r²SCAN run on Ta4CoRh [P4/mcc] finished: first-neighbor distance r(Co–Co) = 2.53 Å, first-neighbor distance r(Rh–Rh) = 2.53 Å, shortest Ta–Co distance = 2.59 Å
r²SCAN run on NdScNpO₆ [P-31c] finished: shortest Np–O distance = 2.06 Å, shortest Sc–O distance = 2.11 Å, shortest Nd–O distance = 2.42 Å
r2SCAN+rVV10 run on LaPuH₂I₄ [P-6m2] finished: shortest La–H distance = 2.39 Å, shortest Pu–H distance = 2.39 Å, shortest Pu–I distance = 3.20 Å, shortest La–I distance = 3.26 Å
r²SCAN run on LaScPd2Si2 [P-3m1] finished: shortest Pd–Si distance = 2.50 Å, shortest Sc–Pd distance = 2.81 Å, shortest La–Si distance = 3.26 Å
r²SCAN run on CuNi₂S₄ [Fd-3m] finished: shortest Cu–S distance = 2.25 Å, shortest Ni–S distance = 2.29 Å
r²SCAN run on Cs₃Ba₄(CO₃)₃F₅ [P6₃mc] finished: shortest C–O distance = 1.29 Å, shortest Ba–F distance = 2.54 Å, shortest Cs–F distance = 3.05 Å
r2SCAN+rVV10 run on NaPtBr₅ [C2/c] finished: shortest Pt–Br distance = 2.48 Å, shortest Na–Br distance = 2.92 Å
r2SCAN+rVV10 run on Sr₃AuSn₃Bi₂ [P-62m] finished: shortest Au–Sn distance = 2.96 Å, shortest Sr–Au distance = 3.27 Å, shortest Sn–Bi distance = 3.32 Å
r²SCAN run on Cu₄Au₃Ge [P4/mmm] finished: first-neighbor distance r(Cu–Cu) = 2.60 Å, shortest Cu–Ge distance = 2.61 Å, shortest Cu–Au distance = 2.67 Å
r²SCAN run on Lu₂WO₆ [C2/c] finished: shortest W–O distance = 1.80 Å, shortest Lu–O distance = 2.13 Å
r²SCAN run on MgTi2W [P4/mmm] finished: shortest Ti–W distance = 2.70 Å, shortest Mg–Ti distance = 3.01 Å
r2SCAN+U+rVV10 run on KMoOCl4 [P21/c] finished: shortest Mo–O distance = 1.66 Å, shortest Mo–Cl distance = 2.36 Å, shortest K–O distance = 2.88 Å, shortest K–Cl distance = 3.15 Å
r²SCAN run on RhPtGe₄ [C2/c] finished: shortest Rh–Ge distance = 2.45 Å, shortest Pt–Ge distance = 2.51 Å
r²SCAN run on CsAg3Ca4F12 [Im-3] finished: shortest Ca–F distance = 2.26 Å, shortest Ag–F distance = 2.39 Å, shortest Cs–F distance = 3.07 Å
r2SCAN+rVV10 run on SrGeP [P4/nmm] finished: shortest Ge–P distance = 2.24 Å, shortest Sr–P distance = 3.04 Å
r2SCAN+U run on Ba₂CeNpO₆ [Fm-3m] finished: shortest Np–O distance = 2.22 Å, shortest Ce–O distance = 2.23 Å, shortest Ba–O distance = 3.14 Å
r²SCAN run on CuIn3Sn [C2/m] finished: first-neighbor distance r(Cu–Cu) = 2.52 Å, shortest Cu–In distance = 2.71 Å, shortest Cu–Sn distance = 2.72 Å, first-neighbor distance r(In–In) = 3.00 Å
r2SCAN+rVV10 run on Rb₂Li₂CeTe₄ [C2/m] finished: shortest Li–Te distance = 2.75 Å, shortest Ce–Te distance = 3.08 Å, shortest Rb–Te distance = 3.69 Å
r2SCAN+rVV10 run on TlAgTcCl₆ [P-31c] finished: shortest Tc–Cl distance = 2.36 Å, shortest Ag–Cl distance = 2.73 Å, shortest Tl–Cl distance = 3.10 Å
r2SCAN+rVV10 run on Cs2SCl4 [I4/mmm] finished: shortest S–Cl distance = 2.37 Å, shortest Cs–Cl distance = 3.50 Å
r²SCAN run on NaPr₃Ge₄O₁₃ [P-1] finished: shortest Ge–O distance = 1.70 Å, shortest Pr–O distance = 2.29 Å, shortest Na–O distance = 2.32 Å
r²SCAN run on Ca₂MgNi₃Ge₄ [P-4m2] finished: shortest Ni–Ge distance = 2.35 Å, shortest Mg–Ge distance = 2.57 Å, shortest Ca–Ge distance = 3.12 Å
r2SCAN+rVV10 run on SrIn₂UCl₈ [Pmmm] finished: shortest U–Cl distance = 2.71 Å, shortest Sr–Cl distance = 2.98 Å, shortest In–Cl distance = 3.04 Å
r2SCAN+U run on KCuScF₆ [C2] finished: shortest Cu–F distance = 1.93 Å, shortest Sc–F distance = 1.96 Å, shortest K–F distance = 2.65 Å
r²SCAN run on K₄Ac₃CdO₈ [C2/m] finished: shortest Cd–O distance = 2.34 Å, shortest Ac–O distance = 2.47 Å, shortest K–O distance = 2.69 Å
r²SCAN run on Na₂Am(CO₃)(PO₄) [P2₁/m] finished: shortest C–O distance = 1.25 Å, shortest P–O distance = 1.53 Å, shortest Na–O distance = 2.29 Å, shortest Am–O distance = 2.38 Å
r²SCAN run on Ti₃Ir₃Al₂ [R3m] finished: shortest Ir–Al distance = 2.60 Å, shortest Ti–Ir distance = 2.65 Å, first-neighbor distance r(Ti–Ti) = 2.67 Å
r2SCAN+rVV10 run on RbAg₂VBr₈ [P-1] finished: shortest V–Br distance = 2.40 Å, shortest Ag–Br distance = 2.66 Å, shortest Rb–Br distance = 3.38 Å
r²SCAN run on BaNiRuP₂ [I-4m2] finished: shortest Ni–P distance = 2.29 Å, shortest Ru–P distance = 2.29 Å, shortest Ba–P distance = 3.37 Å
r²SCAN run on Sc₃Ni₇P₄ [C2/m] finished: shortest Ni–P distance = 2.24 Å, shortest Sc–P distance = 2.68 Å
r²SCAN run on FeNiRh₂Pt [P2₁/m] finished: shortest Fe–Rh distance = 2.49 Å, shortest Ni–Pt distance = 2.57 Å, shortest Ni–Rh distance = 2.57 Å
r²SCAN run on CaMg2Au2 [I4/mmm] finished: shortest Mg–Au distance = 2.73 Å, shortest Ca–Au distance = 3.30 Å